First-principles data

Crystal & Space group & System & Theory & Remark & Surface energy γ [J/m²] \\
\hline
SrCuZnGe$_2$ & P4/nmm, no. 129 & (1 0 0) slab, 4.3-Å-thick slab & HSE03 & doubtful: it includes the strain energy of another functional's geometry & 0.8 \\